DFT results

| Compound | Space group | Theory | Result |
|---|---|---|---|
| GeTeSe | P21/m | r²SCAN+rVV10 | solar absorptance of an opaque sample 51 %; T<sub>vis</sub> of a 10 nm film 27 %; energy width ΔE of the hyperbolic window 0.00 eV; average imaginary part of the interband relative permittivity (800–2500 nm) 25 |
| cubic Si<sub>3</sub>Y<sub>4</sub> | No. 220 | DFT-r2SCAN | solar absorptance of an opaque sample 50 %; T<sub>vis</sub> of a 10 nm film 32 %; average imaginary part of the interband relative permittivity (800–2500 nm) 27 |